{"compound": "isolated Li⁰–Ba⁰ atom pair", "system": "spin treatment: unrestricted, state: lowest found", "method": "scalar-relativistic r²SCAN", "net number of unpaired electrons at 0.1 Å": 3, "net number of unpaired electrons at 0.125 Å": 3, "net number of unpaired electrons at 0.15 Å": 3, "net number of unpaired electrons at 0.2 Å": 3, "net number of unpaired electrons at 0.25 Å": 3, "net number of unpaired electrons at 0.3 Å": 3}
{"compound": "isolated Na⁰–Ta⁰ atom pair", "system": "spin treatment: unrestricted, state: lowest found", "method": "scalar-relativistic r²SCAN", "net number of unpaired electrons at 0.6 Å": 2, "net number of unpaired electrons at 0.7 Å": 0.00, "net number of unpaired electrons at 0.8 Å": 0.00, "net number of unpaired electrons at 0.9 Å": 0.00, "net number of unpaired electrons at 1 Å": 0.00, "net number of unpaired electrons at 1.1 Å": 0.00}
{"compound": "isolated Tc⁰–Pb⁰ atom pair", "system": "spin treatment: unrestricted, state: lowest found", "method": "scalar-relativistic r²SCAN", "net number of unpaired electrons at 0.9 Å": 1, "net number of unpaired electrons at 1 Å": 1, "net number of unpaired electrons at 1.1 Å": 1, "net number of unpaired electrons at 1.2 Å": 1, "net number of unpaired electrons at 1.3 Å": 1, "net number of unpaired electrons at 1.4 Å": 1}
{"compound": "isolated Mg⁰–Co⁰ atom pair", "system": "spin treatment: unrestricted, state: lowest found", "method": "scalar-relativistic r²SCAN", "net number of unpaired electrons at 0.15 Å": 1, "net number of unpaired electrons at 0.2 Å": 1, "net number of unpaired electrons at 0.25 Å": 1, "net number of unpaired electrons at 0.3 Å": 1, "net number of unpaired electrons at 0.35 Å": 1, "net number of unpaired electrons at 0.4 Å": 1}
{"compound": "isolated Sc⁰–Lu⁰ atom pair", "system": "spin treatment: unrestricted, state: lowest found", "method": "scalar-relativistic PBE0", "remark": "unlike r2SCAN's", "net number of unpaired electrons at 1.8 Å": 0.00, "net number of unpaired electrons at 2 Å": 0.00}
{"compound": "isolated Ag⁰–La⁰ atom pair", "system": "spin treatment: unrestricted, state: lowest found", "method": "scalar-relativistic CCSD(T)", "remark": "unlike r2SCAN's", "net number of unpaired electrons at 0.6 Å": 4, "net number of unpaired electrons at 2.2 Å": 0.00, "net number of unpaired electrons at 2.4 Å": 0.00}
{"compound": "isolated Be⁰–Re⁰ atom pair", "system": "spin treatment: unrestricted, state: lowest found", "method": "scalar-relativistic r²SCAN", "remark": "spin-contaminated, so the true ground state's may differ", "net number of unpaired electrons at 1.3 Å": 3, "net number of unpaired electrons at 1.4 Å": 3, "net number of unpaired electrons at 1.8 Å": 3}
{"compound": "an isolated pair of neutral Rb and Tc atoms", "system": "lowest electronic state found, spin-unrestricted", "method": "scalar-relativistic Hartree-Fock", "remark": "unlike r2SCAN's", "net number of unpaired electrons at 0.3 Å": 2, "net number of unpaired electrons at 1.6 Å": 2, "net number of unpaired electrons at 1.8 Å": 2, "net number of unpaired electrons at 2 Å": 4}